First-principles data

## WTeS/PdSe<sub>2</sub> van der Waals heterostructure
HSE06 with r2SCAN's spin-orbit shift results
calculated energy gap of PdSe<sub>2</sub>: 2.252 eV
calculated energy gap of WTeS: 1.649 eV

## GaS/Sb<sub>2</sub>Te<sub>2</sub>Se van der Waals heterostructure
HSE06 with r2SCAN's spin-orbit shift results
calculated energy gap of Sb<sub>2</sub>Te<sub>2</sub>Se: 0.762 eV
calculated energy gap of GaS: 3.297 eV